{"formula": "ilmenite-type ZnSiO3", "sg": "R-3", "case": "+1.5% uniaxial strain along [1-100], other dimensions held", "xc": "PBE", "nearest-neighbor distance averaged over all atoms [Å]": 1.838, "min. Zn–1NN distance [Å]": 1.992, "distance from zinc to the furthest atom in its first coordination sphere [Å]": 2.005}
{"formula": "BaFe₂P₂I₂", "sg": "C2/m, no. 12", "case": "with the lattice vectors of BaFe₂P₂Br₂", "xc": "PBEsol", "nearest-neighbor distance averaged over all atoms [Å]": 2.385, "mean bond length between the I site and its 2 nearest neighbours [Å]": 2.486}
{"formula": "MnPS₃", "case": "atomically thin sheet, under an in-plane biaxial strain of +1.5%", "xc": "PBE", "nearest-neighbor distance averaged over all atoms [Å]": 2.175, "geometric thickness (center to center of the outermost atoms) [Å]": 3.216, "min. S–1NN distance [Å]": 2.059, "distance from sulfur to the furthest atom in its first coordination sphere [Å]": 2.059}
{"formula": "Ti2MoVSi4", "sg": "Pmm2", "case": "+3% biaxial strain in the (010) plane, other dimensions held", "xc": "PBE", "nearest-neighbor distance averaged over all atoms [Å]": 2.607, "min. Ti–1NN distance [Å]": 2.691, "distance from titanium to the furthest atom in its first coordination sphere [Å]": 3.026}